Computed values

## tetragonal Hf₂Sb (No. 129)
PBE results
volume: 22 Å³ per atom

## trigonal zirconium ditelluride (No. 164)
LDA results
density of states within about 0.2 eV of the Fermi level: 0.335 states/eV per atom
mean Fermi velocity: 5.580 10⁵ m/s

## orthorhombic Ca₂MgPdZn (No. 44)
PBEsol results
lattice constant a: 4.354 Å
lattice constant b: 8.885 Å
lattice constant c: 6.013 Å
density: 3.944 g/cm³
mean distance to the nearest neighbour: 2.817 Å

## BiRu2AlO6 (R3)
PET-OMat-S (machine-learned potential) results
bulk modulus: 189 GPa

## orthorhombic Pb₃HfSn₂O₉ (No. 65)
PBE results
remark: doubtful
mean electron mass: 0.31 electron masses

## trigonal Si₆C₅Ge (No. 156)
LDA results
remark: doubtful: it includes the strain energy of another functional's geometry
energy of formation: 0.0 eV per atom

## monoclinic Sc₅GaN₆ (No. 10)
optB88-vdW results
mean electron mass: 0.23 electron masses

## tetragonal tantalum digermanide (No. 139), [100] axis strained uniaxially by +3%
PET-OMat-S (machine-learned potential) results
energy relative to the unstrained cell: 5.209 meV/atom
uniaxial stress, positive in tension: 3.439 GPa

## trigonal YNdO₃ (No. 156)
MACE-MPA-0 (machine-learned potential) results
shear modulus (Hill average): 30.95 GPa
Young's modulus (Hill average): 86.03 GPa
elastic constant C11: 211.2 GPa
elastic constant C12: 133.0 GPa
elastic constant C13: 93.63 GPa
elastic constant C33: 149.3 GPa

## CrTe2, sheet
PBE results
density of states within about 0.2 eV of the Fermi level: 0.539 states/eV per atom
spin polarisation near the Fermi level: 64.04 %
largest spin moment on one atom: 3.067 μB

## rhombohedral Co₆Cu (No. 166), +2% (0001) biaxial strain, out-of-plane dimension fixed
PBEsol results
net moment: 1.4 μB per atom

## rhombohedral Zr₃CN (No. 161), +3% (0001) biaxial strain, out-of-plane dimension fixed
PBEsol results
calculated band gap: 0.0 eV

## Hf3Mo3CN5 (P3m1)
PBE results
density: 11.34 g/cm³
mean distance to the nearest neighbour: 2.189 Å
lattice constant a: 3.169 Å
lattice constant c: 15.25 Å
mean distance from the Hf site to its 6 nearest neighbours: 2.240 Å

## tetragonal MnFeNi₆ (No. 123), ε_biax = +2% in the (001) plane
PBE results
lattice constant a: 3.630 Å
lattice constant c: 6.947 Å
density: 8.396 g/cm³
mean distance to the nearest neighbour: 2.501 Å
shortest distance from Ni to its first shell of neighbours: 2.490 Å
longest distance from Ni to its first shell of neighbours: 2.567 Å

## trigonal ordered Ga₀.₇₅Al₀.₂₅N (No. 156), [0001] axis strained uniaxially by -2.25%
PBE results
lattice constant a: 3.209 Å
lattice constant c: 10.15 Å
density: 5.356 g/cm³
mean distance to the nearest neighbour: 1.933 Å
shortest distance from Ga to its first shell of neighbours: 1.952 Å
longest distance from Ga to its first shell of neighbours: 1.961 Å

## monoclinic La₃ScO₆ (No. 8)
r2SCAN results
energy of formation: -3.7 eV per atom

## Ta6GeSi (Pm-3), +1% biaxial strain in the (110) plane
PBEsol results
calculated band gap: 0.0 eV

## hexagonal Ni₂In, pressure: 1.5 GPa
r2SCAN results
remark: doubtful: the average over energy may be far from the value at the Fermi level itself, and can even change the other way
density of states within about 0.2 eV of the Fermi level: 0.644 states/eV per atom

## IrCoSi4 (R-3m)
WC results
density of states within about 0.2 eV of the Fermi level: 0.342 states/eV per atom

## sinoite (disilicon dinitride oxide), ε_biax = +3% in the (010) plane
PBE results
longest distance from O to its first shell of neighbours: 1.658 Å
strain normal to the (010) plane: -1.504 %

## cubic chromium disulfide (No. 227), ε_biax = +3% in the (001) plane
PBEsol results
net moment: 0.7 μB per atom

## trigonal CaCr₂Si₂O₈ (No. 165)
PBE+U results
energy of formation: -2.8 eV per atom

## monoclinic Ga₄Al₂P₅Sb (No. 8), +1.6% (010) biaxial strain, out-of-plane dimension fixed
PBEsol results
mean electron mass: 0.13 electron masses

## monoclinic Cu₂BiSbTe₄ (No. 11)
PBE+D3(BJ) results
density: 7.039 g/cm³
mean distance to the nearest neighbour: 2.632 Å
lattice constant a: 6.839 Å
lattice constant b: 4.312 Å
lattice constant c: 15.49 Å
β of the conventional cell: 90.28 °

## rhombohedral GeSc₂Te₄ (No. 160)
rev-vdW-DF2 results
volume: 29 Å³ per atom

## monoclinic iron(II) chloride (No. 12), ε_biax = +3% in the (001) plane
rev-vdW-DF2 results
remark: not the ground state
longest distance from Cl to its first shell of neighbours: 2.493 Å
strain normal to the (001) plane: -2.086 %

## orthorhombic ordered NiGe₀.₂₅Si₀.₇₅ (No. 36), in the Pt₄GeSi₃ lattice
PBEsol results
density of states within about 0.4 eV of the Fermi level: 0.405 states/eV per atom

## tetragonal GeInSbSe₄ (No. 119)
PBEsol results
energy of formation: -0.2 eV per atom

## cubic AgSb₃ (No. 221)
PBEsol results
calculated band gap: 0.0 eV

## trigonal NbReS₂Se₂ (No. 156)
rev-vdW-DF2 results
energy of formation: -0.7 eV per atom

## Ge2SbScTe5 (P3m1)
PET-OMAD-S (machine-learned potential) results
remark: doubtful: it includes the strain energy of another functional's geometry
energy of formation: -0.4 eV per atom

## trigonal In₂GaAs₃ (No. 156)
LDA results
volume: 26 Å³ per atom